With r2SCAN, we obtain for a Ga dangling bond (backed by three N) with added SH near the interface of HfO2 on GaN(0001) (d = 0.7 Å into GaN, interface 1: Ga-polar GaN(0001)/HfO2) (remark: one site in one model; the passivant also bonds to other atoms; its depth differs with its charge; this method missed its lab check) a S–H interatomic distance, q = 0 of 1.349 angstrom, a harmonic ν(S-H) at charge state 0 of 2564 cm⁻¹, an anharmonic ν(S-H), q = 0 of 2419 cm⁻¹, a harmonic S-D stretch wavenumber at charge state 0 of 1841 cm⁻¹ and an anharmonic S-D stretch wavenumber at charge state 0 of 1767 cm⁻¹.